Within PBE, lanthanum cobalt nickel selenide (La$_{2}$CoNiSe$_{6}$) in R$\bar{3}$ ([1$\bar{1}$00]–[0001] shear strain: +4.5%) is found to have a net spin moment of 0.07 μB/atom.
Within optB88-vdW, CoPt2Ni in Cm is found to have a net spin moment of 0.81 μB/atom.